PBEsol run on Ir₄Zn₄Cr (Cm) (remark: doubtful: the cell and its end members may not have kept one structure) finished: energy of mixing from CrIr8 and CrZn8 in the I4/mmm structure = -66.06 meV/atom